Computed values

Zn on Hf's site near the interface of amorphous HfO2 on amorphous In3GaZn2O8, 1.7 Å into the amorphous HfO2 from interface 2, at a site bonded to 6 O
functional: HSE
remark: one site in one model; a metastable level; involves a charge at which the stack's own anions bond to each other; this method missed its lab check; includes rebonding
vertical level above valence band of amorphous In3GaZn2O8 (charge +1 to 0): 2.36 eV
relaxation energy after the vertical transition (charge +1 to 0): 1.50 eV
vertical level above valence band of amorphous In3GaZn2O8 (charge 0 to +1): 0.22 eV
relaxation energy after the vertical transition (charge 0 to +1): 0.63 eV
mass-weighted displacement ΔQ between the charge states (+1/0): 8.7 amu^½ Å